[HLE16] rhombohedral AgBa2P (R-3m): calculated E_gap = 1.49 eV
[DFT-PBEsol] trigonal dicesium plutonium hexachloride (P-3m1), +1.6% biaxial strain in the (11-20) plane: lowest ω_opt(Γ) (< 0 if imaginary) = 34.78 cm-1
[vdW-DF-cx] orthorhombic Y4MgCaO8 (Amm2) (remark: doubtful: it includes the strain energy of another functional's geometry): ΔH_f = -3.48 eV per atom
[PET-OMat-S (machine-learned potential)] monoclinic BiTaO5 (C2/c): Hill shear modulus = 19.72 GPa, E_Hill = 50.07 GPa, Poisson's ratio (Voigt–Reuss–Hill average) = 0.270, v_L (polycrystal) = 3.167 km s⁻¹, polycrystalline shear wave velocity = 1.778 km s⁻¹, Debye characteristic temperature from elastic data = 225.3 K
[DFT-PBEsol] orthorhombic Be2PN3 (Cmc2_1), at 10 GPa: ε_s = 8.5
[DFT-r2SCAN] monoclinic CdZnMg2Se4 (Cm), +3% biaxial strain in the (010) plane: ε_s = 8.6
[DFT (LDA)] tetragonal SnCu4 (I4/m): near-Fermi-level density of states (DOS, window half-width ≈ 0.4 eV) = 0.266 states/eV per atom
[PET-OMAD-S (machine-learned potential)] Mg2Hg3S4Se (R3m): lowest ω_opt(Γ) (< 0 if imaginary) = 17.64 cm-1
[DFT-HSE06] cubic TaRbF3 (Pm-3m) (remark: doubtful: the cells may be in different spin or electronic states, so their differences needn't come from the stated change): volume = 16.1 Å³/atom
[DFT-PBEsol] tetragonal AlZr2Sc (I4/mmm): second-order elastic constant C13 = 65.72 GPa, second-order elastic constant C33 = 122.3 GPa, second-order elastic constant C44 = 63.70 GPa, intraband plasma frequency ω_p (isotropic average) = 4.275 eV, ω_p (basal plane) = 4.657 eV, unscreened plasma frequency along c = 3.384 eV
[DFT-r2SCAN] trigonal Ga2Au2MgBa (P-3m1): phonon-induced electrical resistivity parallel to the basal plane at 300 K = 13.70 μΩ cm, e-ph coupling constant = 0.475, electronic mean free path at T = 300 K = 8.079 nm
[DFT-PBEsol] rhombohedral Pb3Mg2 (R-3m), +1.2% shear strain between [0001] and [11-20]: lowest ω_opt(Γ) (< 0 if imaginary) = 16.18 cm-1
[DFT-r2SCAN] hexagonal RhBa2 (P6_3mc): near-Fermi-level density of states (DOS, window half-width ≈ 0.2 eV) = 0.665 states/eV per atom, intraband plasma frequency ω_p (isotropic average) = 2.546 eV, ω_p (basal plane) = 2.241 eV, unscreened plasma frequency along c = 3.065 eV, orientationally averaged ρλ figure of merit = 31.00 10⁻¹⁶ Ω m², basal-plane resistivity scaling figure of merit (ρ_0λ) = 41.83 10⁻¹⁶ Ω m²
[BEEF-vdW] cubic Ta4TiHf (F-43m), on the lattice of HfZrTa4: near-Fermi-level density of states (DOS, window half-width ≈ 0.2 eV) = 2.584 states/eV per atom
[RPA@r2SCAN] SrCaO2 (P4/mmm): ΔH_f = -3.09 eV per atom
[vdW-DF2] tetragonal B2NP (P-4m2), +1.2% biaxial strain in the (110) plane: energy relative to the unstrained structure = 3.989 meV per atom, average in-plane stress (tensile positive) = 5.911 GPa
[DFT-PBEsol] tetragonal Ni2YGeP (I4mm): lowest ω_opt(Γ) (< 0 if imaginary) = 116.8 cm-1
[PET-OMat-S (machine-learned potential)] orthorhombic Zn2YGe (Amm2): lowest ω_opt(Γ) (< 0 if imaginary) = 58.33 cm-1
[DFT-PBEsol] trigonal Al2InN3 (P3m1) (remark: without LO-TO splitting): highest Γ-point phonon frequency = 817 cm-1
[DFT-PBEsol] tetragonal La2Cd2Sb2N (I4/mmm) (remark: without LO-TO splitting): highest Γ-point phonon frequency = 437 cm-1
[DFT-r2SCAN] tetragonal TaNa2RbSe4 (I-42m): ε_s = 7.8
[LAK] hexagonal ZnMg3O4 (P-6m2): volume = 11.2 Å³/atom
[DFT (LDA)] tetragonal Al3CuP2Se2 (P-4m2): lowest ω_opt(Γ) (< 0 if imaginary) = 62.00 cm-1
[DFT-r2SCAN] monoclinic Ga4AsP3 (Cm): v_L (polycrystal) = 5.925 km s⁻¹, polycrystalline shear wave velocity = 3.500 km s⁻¹, Debye characteristic temperature from elastic data = 419.6 K
[DFT-HSE06] tetragonal Sn2Ag2Ba (I4/mmm): calculated E_gap = 0.00 eV
[CAM-B3LYP] rhombohedral Zn4Hg2S5Se (R3m), +1% biaxial strain in the (0001) plane: calculated E_gap = 4.09 eV
[TASK] tetragonal CrLu2O6 (I-42m) (remark: doubtful): hole conductivity effective mass (directional harmonic mean) = 2.490 mₑ
[MS-PBEl] cubic GaFe (Pm-3m): near-Fermi-level density of states (DOS, window half-width ≈ 0.2 eV) = 1.065 states/eV per atom, mean Fermi speed = 3.493 10⁵ m/s, degree of spin polarisation around E_F = -66.86 %, maximum local spin moment = 2.183 Bohr magnetons
[DFT (LDA)] rhombohedral Ga2In5P3As4 (R3m) (remark: doubtful: it includes the strain energy of another functional's geometry): ΔH_f = -0.21 eV per atom
[DFT-HSE06] cubic InAgPdHf (F-43m) (remark: without LO-TO splitting): highest Γ-point phonon frequency = 144 cm-1
[DFT-PBEsol] tetragonal Ga5PAs4 (I-4m2), +0.8% biaxial strain in the (001) plane: calculated E_g^dir = 0.552 eV; vs measured: unstrained GaP0.2As0.8 (alloy, F-43m): band gap 1.65 eV (300 K, direct, electroreflectance)
[DFT-r2SCAN] hcp magnesium metal, -3.6% uniaxial strain along [11-20], other dimensions held: e-ph coupling constant = 0.212, electronic mean free path at T = 300 K = 28.58 nm; vs measured: unstrained Mg (P63/mmc): electron–phonon coupling constant 0.35 (empirical, from tunnelling, Tc and specific heat)